Calculated properties

PET-OMat-S (machine-learned potential) predicts that ZrNi3Si2 in P6/mmm, no. 191 (remark: without LO-TO splitting) has a maximum zone-center phonon frequency (no LO-TO splitting) of 438 cm⁻¹.
r²SCAN predicts that PdNi2In in P4/mmm, no. 123 (remark: without LO-TO splitting) has a maximum zone-center phonon frequency (no LO-TO splitting) of 239 cm⁻¹.
HSE predicts that Ca6InGaO2 in Fm-3m, no. 225 (at 1 GPa) (remark: without LO-TO splitting) has a maximum zone-center phonon frequency (no LO-TO splitting) of 340 cm⁻¹.
HSE gives Sc2ZrGaC in P4/mmm (remark: without LO-TO splitting) a maximum zone-center phonon frequency (no LO-TO splitting) of 593 cm⁻¹.
GGA-PBEsol predicts that MgCdPd3Si in R3m, no. 160 ([1-100] axis strained uniaxially by +0.8%) (remark: without LO-TO splitting) has a maximum zone-center phonon frequency (no LO-TO splitting) of 366 cm⁻¹.
PET-OMAD-S (machine-learned potential) predicts that HfTa2W3 in Cmm2, no. 35 (remark: without LO-TO splitting) has a maximum zone-center phonon frequency (no LO-TO splitting) of 195 cm⁻¹.
PET-MAD-S 1.6 (machine-learned potential) gives Rb2NaCdF6 in Fm-3m, no. 225 (remark: without LO-TO splitting) a maximum zone-center phonon frequency (no LO-TO splitting) of 455 cm⁻¹.
r²SCAN gives ScNbO4 in C2/m, no. 12 (remark: without LO-TO splitting) a maximum zone-center phonon frequency (no LO-TO splitting) of 865 cm⁻¹.
r²SCAN gives Ga2Al2As3Sb in C2 (-3% biaxial strain in the (001) plane, other dimensions held) (remark: without LO-TO splitting) a maximum zone-center phonon frequency (no LO-TO splitting) of 385 cm⁻¹.
PET-OMat-S (machine-learned potential) predicts that In4BAs5 in R3m, no. 160 (remark: without LO-TO splitting) has a maximum zone-center phonon frequency (no LO-TO splitting) of 580 cm⁻¹.
r²SCAN predicts that V8Au in I4/mmm, no. 139 (remark: without LO-TO splitting) has a maximum zone-center phonon frequency (no LO-TO splitting) of 343 cm⁻¹.
GGA-PBEsol gives NaAgH3 in I4/mmm, no. 139 (remark: without LO-TO splitting) a maximum zone-center phonon frequency (no LO-TO splitting) of 1333 cm⁻¹.
MACE-MPA-0+D3(BJ) (machine-learned potential) predicts that BaSrSe2O6 in R-3, no. 148 (remark: without LO-TO splitting) has a maximum zone-center phonon frequency (no LO-TO splitting) of 753 cm⁻¹.
r²SCAN gives TiRuAl2 in P4/mmm (remark: without LO-TO splitting) a maximum zone-center phonon frequency (no LO-TO splitting) of 372 cm⁻¹.
GGA-PBEsol predicts that K2ZrCl2I4 in C2/m, no. 12 (remark: without LO-TO splitting) has a maximum zone-center phonon frequency (no LO-TO splitting) of 314 cm⁻¹.
GGA-PBEsol gives TiRh2Ni in P4/mmm, no. 123 (remark: without LO-TO splitting) a maximum zone-center phonon frequency (no LO-TO splitting) of 250 cm⁻¹.